DFT results

Mo1 O3 Sn1 [R-3, rhombohedral] was studied in DFT (r2SCAN), where its formation energy from the elements equals -1.7 eV/atom. Within DFT (r2SCAN), B12 Ni11 Pt2 [C2/m, monoclinic] is found to have a shear modulus G of 80 GPa and an elastic modulus of 219 GPa. The (10-11) surface of La3Os4Ir2 [P-3m1] was studied in r²SCAN+rVV10, where its work function φ equals 2.6 eV. Within DFT (r2SCAN), As2 Ga2 O5 Sr3 Zn2 [I4/mmm, tetragonal] is found to have a density of 5.87 g/cm^3, a crystal binding energy relative to isolated atoms of 4.34 eV/atom and a total DOS at the Fermi energy of 0.007 per eV per atom.